DFT results

Within DFT (r2SCAN), Ti4Al3 (P6/mmm) is found to have an E_f of -0.40 eV per atom.
Within DFT (r2SCAN), CdGa10O16 (R3m) is found to have a bulk modulus K of 186 GPa.
Within Boltzmann equation in the hybrid HSE06, Mn2CrSbO6 (P21/c) is found to have a wave-like tunneling fraction of κL at 300 K from the Boltzmann transport equation with HSE06 of 12.74 % and an average phonon linewidth-to-frequency ratio at 300 K from the Boltzmann transport equation with HSE06 of 2.60 %.
Within DFT (r2SCAN), Pt1 S1 Sb1 (P2_13) is found to have an E_f of -0.46 eV per atom.
Experimentally, CaTiO3 (Pnma) has a refractive index of 2.38 (perovskite, at 589 nm, single value) and a size of the birefringence of 0.002 (perovskite, orthorhombic, single crystal, at 589 nm). orthorhombic CaTiO3 (gap: HSE06, wavelength: 589, thickness: 500) was studied in r²SCAN with independent particles and HSE06's gap, at long wavelengths, where its n(0) (IPA) equals 2.229 and its independent-particle birefringence Δn in the long-wavelength limit equals 0.004.
Within DFT (r2SCAN), Sr4Cu2O7 (P21/c) is found to have a highest directional κL at 300 K (r2SCAN) of 4.61 W/m-K.
Within Ziman's formula (on r²SCAN's electron-phonon coupling, with PBEsol's spin-orbit correction), HfTi3N2 (Amm2) is found to have a relative temperature coefficient of the electron-phonon resistivity, d(ln ρ)/dT, at 300 K of 0.439 % per K.
Nb5Ge3 (I4/mcm) was studied in DFT (r2SCAN), where its bulk modulus K equals 190 GPa.